DFT results

[LDA on r2SCAN+rVV10 geometries] tetragonal BaTiO3 with a 180° domain wall parallel to (100), under -1% biaxial strain in the plane normal to the polar axis (remark: not checked against measurements): areal energy density of the domain wall = 16.5 mJ/m²
[PBEsol on r2SCAN+rVV10 geometries] 180° domain wall on the (21-30) plane in wurtzite Zn0.750Mg0.250O, IDB* wall with one kink per 2.5 unit cells, moving by kink propagation, one random alloy configuration with 216 sites (remark: not checked against measurements): areal energy density of the domain wall = 175 mJ/m²
[r2SCAN on r2SCAN+rVV10 geometries] 180° domain wall on the (10-10) plane in wurtzite Al0.750Sc0.250N, IDB* zigzag inversion boundary, a single random decoration of 216 lattice sites (remark: not checked against measurements): areal energy density of the domain wall = 159 mJ/m², average barrier to domain-wall displacement by one step with the wall constrained to stay planar = 386 mJ/m²
[LDA on r2SCAN+rVV10 geometries] (010) 180° domain wall in orthorhombic Pca21 HfO2, ε_biax = -3% in the plane ⊥ polar axis, tetragonal pattern kept, polar layers shifted by ½ cell (remark: not checked against measurements): areal energy density of the domain wall = 446.6 mJ/m², barrier for the whole wall to move one step, with oxygen staying in its cation tetrahedron = 86.5 mJ/m²